Calculated properties

According to DFT-r2SCAN, a Ga atom (bonded to 4 O; 2.96 Å from the defect) at interstitial H (charge -1; as H on metal; nearest metals Zn at 1.6 Å, In at 2.1 Å, Zn at 2.1 Å, Ga at 3.0 Å and In at 3.2 Å) in reduced-density amorphous InGaZnO4 (ρ = 4.75 g cm⁻³) (remark: not checked against measurements; a learned potential made the glass; usually not the lowest form at this charge; without the cell's charged background, about 0.2 eV higher per unit of positive charge; with the core hole its sign may differ) has a Ga 1s binding energy shift in the initial-state approximation, relative to the Ga mean in the pristine film of -0.23 eV and an initial-state gallium 1s core-electron binding energy minus that of the same atom without the defect of -0.02 eV.